Simulation summary

LAK on r2SCAN geometries predicts that SnO2 (P42/mnm) heavily doped with Si to 1.7×10²¹ cm⁻³ (6.25% substitution of Sn) (periodic dopants in charge state q = 0, undoped lattice parameters from r2SCAN, w/o SOC) (remark: not checked against measurements) has an electron–dopant scattering potential (rms matrix element × cell volume) for states 0.82 Å⁻¹ apart and 1.90 eV from the band edge of 39 eV Å³.

HSE06 on r2SCAN geometries gives an O atom (bonded to 1 In, 1 Ga and 1 Zn; 3.15 Å from the defect) at an O vacancy (charge +2; the missing O was bonded to 2 In and 2 Zn; nearest metals Zn at 1.7 Å, In at 2.6 Å, Ga at 3.0 Å, Zn at 3.1 Å and Zn at 3.2 Å) in amorphous In-Ga-Zn-O (In:Ga:Zn = 1:1:2) (remark: such values missed their lab check; a learned potential made the glass; includes a lasting rearrangement of the glass) an oxygen-17 quadrupolar coupling C_Q of 7.21 MHz.

LAK on r2SCAN geometries gives an O atom (bonded to 4 In; 2.56 Å from the defect) at interstitial H (charge -1; as H on metal; nearest metals In at 1.8 Å, In at 1.9 Å, Zn at 3.1 Å, In at 3.3 Å and Ga at 3.3 Å) in amorphous In-Ga-Zn-O (In:Ga:Zn = 4:1:1) (remark: such values missed their lab check; a learned potential made the glass; usually not the lowest form at this charge) an oxygen-17 quadrupolar coupling C_Q of -2.32 MHz.

HSE06 predicts that a Sb-vacancy complex (V_Si–Sb_Si) in Si (μ_tot(q = +1) = 0 μB, μ_tot(q = 0) = 1 μB) (remark: the spin is unsure; such values missed their lab check) has a spectral width of the emission at T = 0 K (e⁻ capture, initial q = +1) of 0.12 eV.

r2SCAN+rVV10 gives a free-standing (001) film of 12 cation layers cut from polar orthorhombic (Pca21) ZrO2 (polar axis c, bare, faces named by its polarization as cut) (remark: not checked against measurements) an energy of the parent bulk crystal relative to the bulk monoclinic (P21/c) phase of 34.8 meV per cation.

a collision-limit estimate on ωB97M-V//PBE0-D3(BJ) predicts that the gas-phase reaction GeF4(py) → GeF4 + pyridine (py: pyridine) (remark: not checked against measurements) has a log10 of the upper limit to the high-pressure-limit rate constant (s⁻¹) at 200 °C of 9.0, a log10 of the upper limit to the high-pressure-limit rate constant (s⁻¹) at 300 °C of 10.5 and a log10 of the upper limit to the high-pressure-limit rate constant (s⁻¹) at 400 °C of 11.5.

ωB97M-V//ωB97X-D3(BJ) predicts that gaseous Ru(EtCp)Me (name: (ethylcyclopentadienyl)(methyl)ruthenium) (remark: not checked against measurements) has an ionisation energy (vertical) of 7.06 eV, an adiabatic ionization energy of 6.75 eV and a vertical electron affinity EA_v of 0.07 eV.

transition-state theory on r2SCAN+rVV10 predicts that the reaction Hf(OtBu)4 → C16H35HfO4* + H* (by C-H scission; Hf(OtBu)4 = tetrakis(tert-butoxo)hafnium) at a full inhibitor layer of acetylacetone (enol) (bound by Hacac → C5H7O2* + ½ H2; 2.7 per nm²), less one molecule per cell, on clean Cu(111) (1.48 nm² slab cell, gas phase at 10 Pa) (remark: not checked against measurements; assumes that the H is carried off; the inhibitors move aside, over an unknown barrier; with estimated vibrations) has a log10 of the net rate per site in s⁻¹ at 150 °C, ignoring competing reactions of -8.9, a log10 of the net rate per site in s⁻¹ at 250 °C, ignoring competing reactions of -8.2 and a log10 of the net rate per site in s⁻¹ at 350 °C, ignoring competing reactions of -7.8.

rev-vdW-DF2 gives the reaction CH3OH* → CH2OH* + H* on Ru/Si-terminated CsCl-type RuSi(110) (remark: this method missed its lab check) an Ea from the adsorbed reactant of 1.13 eV and an ETS relative to the gas-phase reactant of 0.54 eV.

r2SCAN gives an O atom (bonded to 1 In and 2 Ga; 3.38 Å from the defect) at an O vacancy (charge +2; the missing O was bonded to 1 Ga and 3 Zn; nearest metals Zn at 2.1 Å, Zn at 2.4 Å, Ga at 2.5 Å, Ga at 2.9 Å and Zn at 3.2 Å) in amorphous In-Ga-Zn oxide (In:Ga:Zn = 1:3:6) (remark: such values missed their lab check; a learned potential made the glass; the structure isn't a minimum in HSE06; includes a lasting rearrangement of the glass) an oxygen-17 quadrupolar coupling C_Q of 4.79 MHz and an EFG asymmetry parameter η of 0.66.

PBEsol on HSE06 geometries gives C substituting for Al (C_Al) in alpha-Al2O3 (charge +2, spin 1/2, about C1 symmetry, nucleus: Al with 5 O at 1.80 to 1.93 Å, 1.88 Å from the atom with the most spin) a quadrupole coupling constant CQ(²⁷Al) of 5.88 MHz and a Voronoi spin population of the atom of -0.002 electrons.

LAK on r2SCAN geometries gives a Zn atom (bonded to 4 O at 1.87 to 2.04 Å) in amorphous InGaZnO4 quenched at 3 K/ps (quenched sample no. 3, free of defects) (remark: such values missed their lab check; a learned potential made the glass) a C_Q (e²qQ/h) of ⁶⁷Zn of -26.4 MHz.